Simulation summary

copper (space group Fm-3m, No. 225), pair of carbon interstitials, 108-site supercell, 3.79 Å apart, sharing 1 host neighbour, each C beside 6 Cu
functional: RPBE on rescaled r2SCAN geometries
remark: not checked against measurements
binding energy (positive if they attract): 0.125 eV